DFT results

[r2SCAN+D3(BJ)] CdO, film, in (110) orientation,, thickness of about 8 Å, with substitution of the outermost Cd by Hg: work function = 5.4 eV